DFT results

compound; system; method; remark; nearest Cu neighbor distance of the Cr solute [Å]; nearest Ta neighbor distance of the Cr solute [Å]; Bader charge on the Cr solute atom [e]; μ_Hirshfeld(Cr solute) [μB]; Voronoi volume of the Cr solute [Å^3]
Cr at the Cu(111)/TaN(0001) coincidence interface with Ta-terminated WC-type TaN; most stable site, one solute atom per 0.66 nm², matched at 4:3 surface cells, rotated by 30°, TaN strained by -0.6% and -0.6%; r2SCAN; an idealized interface, with no sites tried inside the TaN; 2.41; 2.56; 0.57; 3.11; 13.1